| compound | symmetry | method | result |
|---|---|---|---|
| In1 Pd2 Sb1 Ti2 | I-42d | DFT-r2SCAN | effective mass of electrons 1.10 m_0 |
| Au1 Rh1 Ti2 | P4/mmm | DFT-r2SCAN | σ_abs/V for a small spherical nanoparticle in water at λ = 400–700 nm 15 μm²/μm³; σ_abs/V for a small spherical nanoparticle in water at λ = 700–1350 nm 4.7 μm²/μm³ |
| Pd1 Pt2 Sr8 | C2/m | DFT-r2SCAN | Sr-4d N(EF) per eV per Sr atom 0.48; Pd-4d N(EF) per eV per Pd atom 0.039; Pt-5d N(EF) per eV per Pt atom 0.065 |
| BaIrZnIn2 | P4/mmm | DFT-r2SCAN | σ_abs/V for a small spherical nanoparticle in water at λ = 400–700 nm 11 μm²/μm³; σ_abs/V for a small spherical nanoparticle in water at λ = 700–1350 nm 3.9 μm²/μm³ |
| Zr2VMn3 | R-3m | DFT-r2SCAN | formation energy -0.17 eV atom⁻¹ |
| C4H12BrP | P6_3mc | r2SCAN+rVV10 | electron occupation of the 2p subshell per carbon atom 3.6; electron occupation of the 1s subshell per hydrogen atom 0.6; band center ε_1s − E_VBM of occupied H states -5.00 eV; electron occupation of the 3p subshell per phosphorus atom 2.5; electron occupation of the 4p subshell per bromine atom 5.8; band center ε_4p − E_VBM of occupied Br states -0.12 eV |
| Cs2S3 | Cmc21 | GW (G0W0@r2SCAN) | calculated lowest direct bandgap 3.44 eV; Z factor at the valence band edge 0.77; quasiparticle renormalization factor Z at the CBM 0.79; calculated SOC-corrected band gap 3.39 eV; calculated Eg^dir (with SOC) 3.44 eV |
| Al1 Co2 La1 | P6_3/mmc | DFT-r2SCAN | ε1 at 633 nm -6.7; imaginary part of the dielectric function at 633 nm 17 |